| crystal | space group | case | method | remark | surface energy [J m-2] |
|---|---|---|---|---|---|
| RuB | P-6m2 | (21-30) surface | r2SCAN | - | 3.11 |
| BiLa₂O₂ | Ibam | (203) face | r2SCAN | - | 0.83 |
| Na₂S₃Sn | C2/m | (111) face | r2SCAN+rVV10 | - | 0.56 |
| PdTl | P63/mmc | (21-30) surface | r2SCAN | - | 0.70 |
| Br₃CsF₂MoO | P1̄ | (11̄0) face | r2SCAN+rVV10 | perhaps lowered by a distortion | 0.09 |
| ZrPd2 | I4/mmm | (103) surface | r2SCAN | - | 1.83 |
| Cu₄In₂Sn | Cmcm | (111) face | r2SCAN | - | 0.84 |
| AsO₆Sb₃ | P2₁ | (100) face | r2SCAN+rVV10 | - | 0.22 |
| Pb₂S₃ | C2/m | (111) face | r2SCAN+rVV10 | - | 0.29 |
| Ga₁₁Ge₁₂Sr₄ | Pm3̄n | (111) face | r2SCAN | - | 0.70 |
| CdRhSr₂ | Fm3̄m | (311) face | r2SCAN | perhaps lowered by a distortion | 0.38 |
| LiCdGa3As4 | P-43m | (110) surface | r2SCAN+rVV10 | - | 0.66 |
| GeRu₂Ti | Fm3̄m | (110) face | r2SCAN | - | 2.42 |
| HfZrCu | C2/m | (10-1) surface | r2SCAN | - | 2.12 |
| CaFeO₄Sc | P2₁/m | (001) face | r2SCAN+U | - | 1.27 |
| Cd₄S₃Se | P4̄3m | (110) face | r2SCAN | - | 0.43 |
| KO₆Sb₂Ta | Pc | (011) face | r2SCAN | may be polar | 0.49 |
| N₅Zr₆ | P4/mmm | (100) face | r2SCAN | - | 1.57 |
| C₂MgW | R3̄m | (101̄4) face | r2SCAN | - | 1.07 |
| H₁₆N₄NbO₁₂W₃ | I4̄m2 | (001) face | r2SCAN | - | 0.83 |
| Be₄Hg₃Te₇ | C2 | (102) face | r2SCAN | - | 0.26 |
| Cd₂Mg₂SeTe₃ | C2 | (111̄) face | r2SCAN+rVV10 | - | 0.44 |
| Ru₃ScTi₂ | P3̄m1 | (202̄1) face | r2SCAN | - | 2.73 |
| LuTiTaO6 | Pnc2 | (001) surface | r2SCAN | - | 1.31 |
| Al₂Mo₃RuTc₄ | P4/mmm | (105) face | PBEsol | - | 2.82 |
| CaIn4Se7 | C2 | (001) surface | r2SCAN | - | 0.41 |
| sodium bismuth sulfide | R3̄m | (101̄7) face | r2SCAN | - | 0.38 |
| Cs₂Cu₂GeSe₄ | Ibam | (010) face | r2SCAN | - | 0.18 |
| Ca₃GeMg₆Si₃Sn | P6₃ | (101̄1) face | r2SCAN | may be polar | 0.99 |
| GaNaP₂Sn | P6₃mc | (213̄0) face | r2SCAN+rVV10 | - | 0.95 |
| CdAlSiAs3 | Cc | (110) surface | r2SCAN | - | 0.60 |
| CdP₄Zn | Cc | (021) face | r2SCAN | may be polar | 0.67 |